DFT results

Formula; Symmetry; Case; Functional; Result; expt.
tetragonal EuScNi₄B₄; P4mm, no. 99; -; PBE+U; "lattice parameter a 3.621 angstrom; c-axis lattice parameter 9.155 angstrom"; -
rhombohedral ScInN₂; R3̄m, no. 166; +2.4% uniaxial deformation along [11̄00]; DFT-PBE; "lattice parameter a 3.340 angstrom; c-axis lattice parameter 15.70 angstrom; calculated density 6.263 g/cm3; mean distance to the closest neighbouring atom 2.281 angstrom; shortest Sc–neighbor distance in the first coordination shell 2.263 angstrom; longest Sc–neighbour distance in the first coordination sphere 2.312 angstrom"; -
trigonal Sc₃C₂Cl; P3̄m1, no. 164; -; DFT-r2SCAN; "lattice parameter a 3.401 angstrom; c-axis lattice parameter 9.041 angstrom; calculated density 3.563 g/cm3; mean distance to the closest neighbouring atom 2.354 angstrom"; -
Ga2InAl2N5; R3m; +2% biaxial strain in the (0001) plane; DFT (LDA); "lattice parameter a 3.034 angstrom; c-axis lattice parameter 36.44 angstrom; calculated density 6.486 g/cm3; mean distance to the closest neighbouring atom 2.105 angstrom; shortest In–neighbor distance in the first coordination shell 2.258 angstrom; longest In–neighbour distance in the first coordination sphere 2.266 angstrom"; -
orthorhombic RuCo₃Si₈; Cmmm, no. 65; -; DFT-PBE; "lattice parameter a 7.617 angstrom; lattice parameter b 11.11 angstrom; c-axis lattice parameter 3.799 angstrom; calculated density 5.191 g/cm3; mean distance to the closest neighbouring atom 2.325 angstrom"; -
monoclinic ScInAlN₃; Cm, no. 8; under biaxial strain of -3.6% in the (001) plane; DFT-PBEsol; "lattice parameter a 15.59 angstrom; lattice parameter b 3.000 angstrom; c-axis lattice parameter 5.813 angstrom; calculated density 5.766 g/cm3; mean distance to the closest neighbouring atom 2.052 angstrom; shortest N–neighbor distance in the first coordination shell 1.928 angstrom"; -
rhombohedral Mo₂N (dimolybdenum nitride); R3̄m, no. 166; -; DFT-PBEsol; "lattice parameter a 2.873 angstrom; c-axis lattice parameter 14.76 angstrom; calculated density 9.726 g/cm3; mean distance to the closest neighbouring atom 2.125 angstrom; shortest N–neighbor distance in the first coordination shell 2.125 angstrom; longest N–neighbour distance in the first coordination sphere 2.125 angstrom"; Mo2N (cubic, Fm-3m): density = 9.46 g/cm³ (298 K)
hexagonal NbWTe₄; P6̄m2, no. 187; -2% uniaxial deformation along [11̄00]; rev-vdW-DF2; "lattice parameter a 3.552 angstrom; c-axis lattice parameter 13.98 angstrom; calculated density 8.452 g/cm3; mean distance to the closest neighbouring atom 2.758 angstrom; shortest Te–neighbor distance in the first coordination shell 2.733 angstrom; longest Te–neighbour distance in the first coordination sphere 2.795 angstrom"; -